Calculations on indium-site scandium in zinc blende indium monophosphide (each chemical potential set to the energy per atom of the pure element) with r2SCAN+rVV10 with HSE06 band edges (remark: not checked against measurements) yield a defect formation enthalpy with the Fermi energy at midgap of -1.38 eV and a stable charge state q at midgap EF of 0.00 e.
With r2SCAN+rVV10 with HSE06 band edges, we obtain for hydrogen in an interstitial position in zinc blende indium monoarsenide [F-43m, cubic] (each chemical potential set to the energy per atom of the pure element) (remark: not checked against measurements) a defect formation enthalpy with the Fermi energy at midgap of 0.71 eV and a stable charge state q at midgap EF of 1 e.
Calculations on molybdenum in an interstitial position in Al7GaN8 [Cm, monoclinic] (ordered alloy, elemental reference states for all atomic chemical potentials) with r2SCAN with HSE06 band edges (remark: a lower state may be missing; an unsure finite-size correction; not checked against measurements) yield a defect formation enthalpy with the Fermi energy at midgap of 8.72 eV and a stable charge state q at midgap EF of 2 e.
Calculations on tellurium-site oxygen in rhombohedral diantimony tritelluride [R-3m, rhombohedral] (Wyckoff position 6c, 3-fold coordinated by Sb, mean distance 3.00 Å, elemental reservoirs) with HSE06 (remark: an unsure finite-size correction; a lower state may be missing; not checked against measurements) yield a defect formation enthalpy with the Fermi energy at midgap of -0.73 eV, a stable charge state q at midgap EF of 0.00 e and a ΔEf(q = 0) with the Fermi energy at the VBM of -0.73 eV.
Calculations on Cr on B's site in h-BN [P63/mmc] (with the pure elements as reservoirs) with r2SCAN+rVV10 with HSE06 band edges (remark: not converged with the cell's size; not checked against measurements) yield a defect formation enthalpy with the Fermi energy at midgap of 4.76 eV and a stable charge state q at midgap EF of 0.00 e.
With r2SCAN with HSE06 band edges, we obtain for lead-site aluminum in lead(II) zirconate (PbZrO3) [Pbam, orthorhombic] (on the 4h site with 8 O neighbours at a mean 2.73 Å, elemental reservoirs) (remark: not checked against measurements) a defect formation enthalpy with the Fermi energy at midgap of -2.56 eV and a stable charge state q at midgap EF of 1 e.
Calculations on nitrogen-site carbon in beta-trisilicon tetranitride [P63/m, hexagonal] (Wyckoff position 2c, 3-fold coordinated by Si, mean distance 1.73 Å, elemental reservoirs) with rev-vdW-DF2 with HSE06 band edges (remark: not checked against measurements) yield a defect formation enthalpy with the Fermi energy at midgap of 3.18 eV and a stable charge state q at midgap EF of -1 e.
With HSE06, we obtain for antimony-site silicon in indium monoantimonide-I (each chemical potential set to the energy per atom of the pure element) (remark: an unsure finite-size correction; not checked against measurements) a defect formation enthalpy with the Fermi energy at midgap of 1.21 eV, a stable charge state q at midgap EF of -1 e and a ΔEf(q = -1) with the Fermi energy at the VBM of 1.39 eV.
With rev-vdW-DF2 with HSE06 band edges, we obtain for germanium-site iridium in GeSi3 [P-4m2, tetragonal] (ordered alloy, elemental reference states for all atomic chemical potentials) (remark: not checked against measurements) a defect formation enthalpy with the Fermi energy at midgap of 0.37 eV and a stable charge state q at midgap EF of 1 e.
With rev-vdW-DF2 with HSE06 band edges, we obtain for Be on Si's site in zinc-blende GeSi [F-43m] (with the pure elements as reservoirs) (remark: not checked against measurements) a defect formation enthalpy with the Fermi energy at midgap of 0.65 eV and a stable charge state q at midgap EF of -2 e.
With rev-vdW-DF2 with HSE06 band edges, we obtain for palladium in an interstitial position in rhombohedral germanium(II) telluride (each chemical potential set to the energy per atom of the pure element) (remark: a lower state may be missing; not checked against measurements) a defect formation enthalpy with the Fermi energy at midgap of 0.32 eV and a stable charge state q at midgap EF of 0.00 e.
Calculations on Zn on B's site in zinc-blende BP [F-43m] (with the pure elements as reservoirs) with HSE06 (remark: not checked against measurements) yield a defect formation enthalpy with the Fermi energy at midgap of 2.94 eV, a stable charge state q at midgap EF of -1 e, a ΔEf(q = 0) with the Fermi energy at the VBM of 3.45 eV and a ΔEf(q = -1) with the Fermi energy at the VBM of 3.92 eV.
With r2SCAN with HSE06 band edges, we obtain for boron in an interstitial position in IGZO (ZnInGaO4) [R3m, rhombohedral] (each chemical potential set to the energy per atom of the pure element) (remark: a lower state may be missing; an unsure finite-size correction; not checked against measurements) a defect formation enthalpy with the Fermi energy at midgap of -3.02 eV and a stable charge state q at midgap EF of 3 e.
Calculations on tantalum-site magnesium in ferroelectric lithium metatantalate (each chemical potential set to the energy per atom of the pure element) with rev-vdW-DF2 with HSE06 band edges (remark: not checked against measurements) yield a defect formation enthalpy with the Fermi energy at midgap of 4.54 eV and a stable charge state q at midgap EF of -3 e.
Calculations on hafnium-site calcium in monoclinic hafnium(IV) oxide (each chemical potential set to the energy per atom of the pure element) with r2SCAN with HSE06 band edges (remark: not checked against measurements) yield a defect formation enthalpy with the Fermi energy at midgap of 3.46 eV and a stable charge state q at midgap EF of -2 e.
Calculations on indium-site yttrium in c-diindium trioxide (24d site, coordinated by 6 O at 2.19 Å on average, elemental reservoirs) with HSE06 (remark: a hybrid suits this metal reservoir poorly; not checked against measurements) yield a defect formation enthalpy with the Fermi energy at midgap of -5.00 eV, a stable charge state q at midgap EF of 0.00 e and a ΔEf(q = 0) with the Fermi energy at the VBM of -5.00 eV.
With HSE06, we obtain for zirconium-site gadolinium in hafnium zirconate (HfZrO4) [P-1, triclinic] (ordered alloy, elemental reference states for all atomic chemical potentials) (remark: a hybrid suits this metal reservoir poorly; the guest's 4f shell is frozen; not checked against measurements) a defect formation enthalpy with the Fermi energy at midgap of 1.36 eV, a stable charge state q at midgap EF of -1 e, a ΔEf(q = +1) with the Fermi energy at the VBM of 2.35 eV and a ΔEf(q = -1) with the Fermi energy at the VBM of 4.08 eV.
Calculations on interstitial Fe in 3C-SiC [F-43m] (with the pure elements as reservoirs) with HSE06 (remark: a lower state may be missing; a hybrid suits this metal reservoir poorly; not checked against measurements) yield a defect formation enthalpy with the Fermi energy at midgap of 4.80 eV, a stable charge state q at midgap EF of 2 e, a ΔEf(q = +2) with the Fermi energy at the VBM of 2.58 eV and a ΔEf(q = 0) with the Fermi energy at the VBM of 5.35 eV.
Calculations on Ba on Al's site in α-Al2O3 [R-3c] (with the pure elements as reservoirs) with rev-vdW-DF2 with HSE06 band edges (remark: not converged with the cell's size; not checked against measurements) yield a defect formation enthalpy with the Fermi energy at midgap of 7.29 eV and a stable charge state q at midgap EF of -1 e.
Calculations on magnesium-site carbon in rock salt magnesium monoxide (each chemical potential set to the energy per atom of the pure element) with r2SCAN with HSE06 band edges (remark: not checked against measurements) yield a defect formation enthalpy with the Fermi energy at midgap of 9.16 eV and a stable charge state q at midgap EF of 1 e.
Calculations on Nb on Mo's site in 2H-MoSe2 [P63/mmc] (with the pure elements as reservoirs) with r2SCAN+rVV10 with HSE06 band edges (remark: not checked against measurements) yield a defect formation enthalpy with the Fermi energy at midgap of -1.09 eV and a stable charge state q at midgap EF of -1 e.
With HSE06, we obtain for molybdenum-site arsenic in 3R-moly disulfide (each chemical potential set to the energy per atom of the pure element) (remark: a hybrid suits this metal reservoir poorly; not checked against measurements) a defect formation enthalpy with the Fermi energy at midgap of 5.48 eV, a stable charge state q at midgap EF of -1 e, a ΔEf(q = 0) with the Fermi energy at the VBM of 6.01 eV, a ΔEf(q = -1) with the Fermi energy at the VBM of 6.15 eV and a ΔEf(q = -2) with the Fermi energy at the VBM of 7.46 eV.
With r2SCAN with HSE06 band edges, we obtain for gallium-site carbon in beta-gallium sesquioxide (Wyckoff letter i, multiplicity 4, first shell of 4 O, mean neighbour distance 1.85 Å, atoms exchanged with the pure elements) (remark: not checked against measurements) a defect formation enthalpy with the Fermi energy at midgap of 3.18 eV and a stable charge state q at midgap EF of 1 e.
With rev-vdW-DF2 with HSE06 band edges, we obtain for nitrogen in an interstitial position in lead zirconate titanate 50/50 (Pb2ZrTiO6) [R3m, rhombohedral] (each chemical potential set to the energy per atom of the pure element) (remark: a lower state may be missing; not checked against measurements) a defect formation enthalpy with the Fermi energy at midgap of 3.14 eV and a stable charge state q at midgap EF of -1 e.